Computed values

[WC] Ga2Al2N3P (space group Cmm2), neutral Al-on-Ga antisite, 32-atom cell: calculated E_gap (HOMO-LUMO) = 0.158 eV
[r2SCAN] Sn8Ge2S9Se (space group P1, triclinic), neutral S-site vacancy (V_S) (site 9 of 9), 40-atom cell: calculated E_gap (HOMO-LUMO) = 0.000 eV